Calculated properties

With HSE06-D3(BJ)//r²SCAN+rVV10, we obtain for the etch step (*O)3SiF + CF3(g) → (*O)2SiF(CF3) + *O• (CF3• breaking the Si-O back bond, from the Si side) on α-cristobalite SiO2(101) with 4.9 F per nm² (1.63 nm² cell) (remark: not checked against measurements) an adsorption energy E_ads before reaction (negative = exothermic) of -0.13 eV and an E(product) − E(separated reactants) of 2.33 eV.

Calculations on CHCHCHCHCCC adsorbed on Mo(110) precovered with 10.7 O per nm² (1.12 nm² cell) with rev-vdW-DF2 (remark: this method missed its lab check on clean surfaces; the layer rearranges into a higher form than its reference, and a lower one may exist; the layer has a lower arrangement that the search missed) yield an energy of formation from CH4(g) and H2(g) of 8.71 eV and an E_ads − E_ads(clean surface), positive if weaker of 3.07 eV.

Calculations on a Ga atom (neighbours O at 1.82, 1.86 and 1.90 Å; H at 1.55 Å; nearest metal Zn at 3.04 Å; 1.55 Å from the defect) at an O vacancy with one H 2.2 Å away (charge -1; as H on metal; the missing O was bonded to 1 Ga and 2 Zn; the metals nearest to the vacant site are In at 1.6 Å, In at 1.8 Å, Ga at 2.5 Å, Zn at 2.6 Å and Zn at 3.2 Å) in a-InGaZnO (In:Ga:Zn = 2:1:3) with r²SCAN (remark: not checked against measurements; a learned potential made the glass; the structure isn't a minimum in HSE06; metals trap two of the electrons, and in HSE06 such forms are almost never as stable as charge +1; includes a lasting rearrangement of the glass; without the cell's charged background, about 0.2 eV higher per unit of positive charge; with the core hole its sign may differ) yield an initial-state chemical shift of the Ga 1s binding energy from its mean in the defect-free film of 0.04 eV and an initial-state Ga 1s core-level shift (CLS) from the same atom's binding energy in the pristine structure of 0.20 eV.

With HSE06 ΔSCF, we obtain for an Al atom (bonded to 4 O at 1.73 to 1.82 Å; 3.0 Å from the defect's centre; 5.4 Å into the amorphous Al2O3 from the interface) at In on Al's site (charge 0; 5.1 Å into the amorphous Al2O3 from the interface) in a stack of amorphous InGaZnO4 capped with amorphous Al2O3 (remark: atoms' shifts narrowly missed their lab check; one small model of the interface; the frozen core made Al's shifts 12% off in test molecules) an E_B(Al 2p, with defect) − E_B(Al 2p, same atom without defect) of 0.40 eV.

With r²SCAN+rVV10 on rescaled r²SCAN geometries, we obtain for a P interstitial in Ti2N (P42/mnm) (most stable site, P replaces N and kicks it off its lattice site, P bonded to 6 Ti, displaced N off-lattice, P from PH3 releasing H2) (remark: not checked against measurements; the lowest interstitial has a host atom off its site, which may take a high barrier to reach; in the undisturbed crystal it would dissolve less, bind to vacancies more strongly and perhaps move faster) a solution energy without ZPE correction of 0.46 eV and a dissolution energy with r2SCAN zero-point correction of 0.30 eV.

Calculations on Ni interstitial at the Si-core 90° basal Shockley partial dislocation in SiC (P63mc) (4H polytype, Burgers vector 1/3⟨1-100⟩, line along ⟨11-20⟩, glide plane (0001), core structure: glide set, with the single-period reconstruction, one defect per 12.3 Å of line) with dielectric-dependent r²SCAN hybrid on r²SCAN geometries (remark: the same calculation in r2SCAN missed its lab check in Si; the clean core has a lower form, which was corrected for) yield a segregation energy to the dislocation for charge state 0, sign chosen so that positive means attraction of 1.70 eV.

With r²SCAN+rVV10, we obtain for a Ni atom occupying an Al lattice site in ordered AlSb0.75As0.25 (P-43m) (chemically ordered alloy) (remark: this charge state isn't settled) a Bader charge of the Ni atom in charge state +1 of 0.09 e and a Bader charge of the Ni atom in charge state 0 of 0.17 e.

With r²SCAN+rVV10 with HSE06 band edges, we obtain for a Sn atom occupying a Te lattice site in ordered Mg0.75Cd0.25Te (P-43m) (chemically ordered alloy) (remark: a further charge may be stable) a highest stable charge q of 4 e.